First-principles data

| crystal | symmetry | functional | lowest zone-centre optic mode frequency (negative when imaginary) [cm-1] |
|---|---|---|---|
| zirconium titanium nitride (Zr4TiN5) | I4/m | DFT (PBEsol) | 155.8 |
| La-Ru-In compound LaRuIn | P-62m | PET-OMAD-S (machine-learned potential) | 44.29 |
| SiTe4Tl2Zn | I-42m | PET-OMat-S (machine-learned potential) | 13.68 |
| BaCF | C2/m | DFT (PBEsol) | 54.19 |
| Mg-Sc-Pd compound Mg2ScPd2 | P-3m1 | DFT (PBEsol) | 121.8 |
| V-Co compound V10Co | C2/m | MEAM (force field) | 127.3 |
| Cd4HgS4Te | Cm | Stillinger-Weber (force field) | 57.17 |
| La3RhAg2In3 | P-62m | PET-OMAD-S (machine-learned potential) | -52.88 |
| HT-GePtTi | - | PET-MAD-S 1.6 (machine-learned potential) | 57.71 |
| Ta-Pt compound Ta5Pt | Cmmm | EAM (force field) | 56.93 |
| Fe-Pt-Pd-Ni compound Fe5Pt3PdNi | P4mm | EAM (force field) | 44.96 |
| ZrTi2Nb2N5 | I4mm | PET-OMAD-S (machine-learned potential) | 93.44 |